According to HISS, interstitial H in amorphous In-Si-O with an In/Si atomic ratio of 14/1 (site-averaged value) (remark: a learned potential made the glass; not checked against measurements; some of its traps are shallow in r2SCAN, and may ionise in a larger cell) has a reaction energy ΔE for converting the hydride to OH beside two trapped electrons in the -1 charge state of -0.31 eV.